{"formula": "β-Si3N4(0001) with 6.0 OH/nm² and 6.0 NH/nm²", "case": "band of the bend of NH bonded to two Si (the higher in wavenumber of 2 such; one mode per cell) at the reacting site before the step O-H* + Hf(NMe2)4 → O-Hf(NMe2)3* + HNMe2, 1.5 nm² supercell", "xc": "r2SCAN+rVV10", "remark": "not checked against measurements", "surface-normal component of the infrared intensity per cell [km/mol]": 13}
{"formula": "α-cristobalite SiO2(101) with 4.9 single silanols per nm²", "case": "band of the antisymmetric Si-O stretch of O bonded to two Si (2 modes per cell) at the reacting site after the step O-H* + SiPh(OMe)3 → O-SiPh(OMe)2* + MeOH, 1.6 nm² cell", "xc": "GGA-PBEsol", "remark": "not checked against measurements; another conformer than in r2SCAN+rVV10; the product may have lower forms", "surface-normal component of the infrared intensity per cell [km/mol]": 270}
{"formula": "dimerized Si(100) slab (2×1 reconstruction, one terminal H per dimer atom)", "case": "band of the Mo-Cl stretch of Cl bonded to Mo (mixed with the skeletal bend at Mo bonded to Cl, two O and Si; one mode per cell) at the reacting site after the step Si-H* + MoO2Cl2 → Si-MoO2Cl* + HCl, 1.2 nm² supercell", "xc": "GGA-PBEsol", "remark": "not checked against measurements; another conformer than in r2SCAN+rVV10; the product may have lower forms", "surface-normal component of the infrared intensity per cell [km/mol]": 19}
{"formula": "adsorbate-free Ru(0001)", "case": "band of the C-H stretch of CH3 bonded to C (the higher in wavenumber of 2 such; 2 modes per cell) at the reacting site after the step SiH3(NiPr2) → SiH3* + NiPr2*, 1.0 nm² supercell", "xc": "r2SCAN+rVV10", "remark": "not checked against measurements; the product may have lower forms", "surface-normal component of the infrared intensity per cell [km/mol]": 29}